* monoclinic NbReO<sub>6</sub> [P2<sub>1</sub>/m, No. 11], (001) facet: r2SCAN+rVV10 ionisation energy I at the semilocal level 7.65 eV, electron affinity χ from a semilocal functional 6.32 eV
* rhombohedral BiMo<sub>6</sub>Te<sub>6</sub>I [R-3, No. 148]: rev-vdW-DF2 net spin moment 0.00 μ_B/atom
* hexagonal Ti<sub>7</sub>Al<sub>3</sub>B<sub>20</sub> [P6/mmm, No. 191], element: Al: r2SCAN specific surface energy of the easiest face in its most favourable termination 1.25 J m⁻², electron work function for the energetically most favorable surface orientation and termination 4.57 eV, proportion of aluminum on the lowest-energy crystal face as viewed from above 98 %
* monoclinic Ca<sub>3</sub>SiO [C2/c, No. 15]: r2SCAN+rVV10 bulk modulus B 38 GPa
* trigonal Hf<sub>10</sub>Ge<sub>7</sub> [P-31m, No. 162]: r2SCAN density 11.99 g/cm^3, energy relative to competing phases 26 meV atom⁻¹, cohesive energy E<sub>c</sub> 6.12 eV per atom, total DOS at the Fermi energy 0.44 per eV per atom
* hexagonal SrGa<sub>12</sub>O<sub>19</sub> [P6<sub>3</sub>mc, No. 186]: HSE06 with spin-orbit coupling where it matters, at 300 K HSE06 electron DOS mass 0.29 mₑ
* NiSeO4 [Cmcm], (112) surface: r2SCAN+U γ<sub>surf</sub> 0.61 J m⁻²
* monoclinic Zn<sub>24</sub>S<sub>23</sub> [Pm, No. 6]: LDA net spin moment 0.00 μ_B/atom
* triclinic ordered YW<sub>0.125</sub>Mo<sub>0.875</sub>O<sub>3</sub> [P1, No. 1], neutral vacant Mo site, under molybdenum-rich conditions: r2SCAN+U formation energy E<sub>f</sub> 0.30 eV
* wolframite-type NiWO<sub>4</sub>, (010) facet, slab: large: the study of adsorption in HSE06 (starting from r2SCAN's structures) CO adsorption energy (HSE06) -0.40 eV
* Cu7HgTeI7 [R3m]: r2SCAN shear modulus G 14 GPa, Young's modulus E 37 GPa
* Nb4Si2S8Cl3F3 [R3m]: vdW-DF3-opt2 V/N 21.2 A^3/atom
* rhombohedral CaHfO<sub>3</sub> [R3c, No. 161]: r2SCAN net spin moment 0.00 μ_B/atom
* tetragonal BaIn<sub>2</sub>Al<sub>4</sub>Se<sub>8</sub> [P422, No. 89]: r2SCAN+rVV10 V/N 26.7 A^3/atom
* rhombohedral ScInO<sub>3</sub> [R-3, No. 148]: G0W0 with spin-orbit coupling calculated band gap 5.27 eV
* cubic Fe<sub>2</sub>TiAl [Fm-3m, No. 225], compare: mixture: PBEsol against the same mixture relaxed again PBEsol energy relative to the mixture of competing phases -128 meV atom⁻¹
* tetragonal LaNi<sub>9</sub>Ge<sub>4</sub> [I4/mcm, No. 140]: r2SCAN V/N 13.1 A^3/atom
* tetragonal VAl<sub>14</sub> [P4<sub>2</sub>/mnm, No. 136], (110) facet: r2SCAN work function φ 4.20 eV
* Ca7BeV4O12 [P3m1]: HSE06 (remark: the magnetic order is undecided) largest site-resolved magnetic moment 2.22 μ_B, μ_0M_s 0.00 T, FM stabilisation energy against the most favourable competing order -90 meV per magnetic atom
* monoclinic NbRh<sub>4</sub>Ga<sub>3</sub> [P2<sub>1</sub>/m, No. 11], (001) facet: RPBE E<sub>ads</sub>(H) from RPBE -0.06 eV
* orthorhombic WMo<sub>2</sub>Te<sub>6</sub> [Pmn2<sub>1</sub>, No. 31]: r2SCAN+rVV10 calculated band gap 0.00 eV
* trigonal Sr<sub>3</sub>InGa<sub>3</sub>O<sub>6</sub>(AsO<sub>4</sub>)<sub>2</sub> [P321, No. 150]: PBEsol shear modulus G 23 GPa, Young's modulus E 62 GPa
* orthorhombic BaZnH<sub>4</sub> [Pnma, No. 62], (110) facet: r2SCAN γ<sub>surf</sub> 0.47 J m⁻²
* InSiS [R-3m]: HSE06 calculated smallest direct gap 1.61 eV, calculated electronic band gap E<sub>g</sub> with SOC included 1.61 eV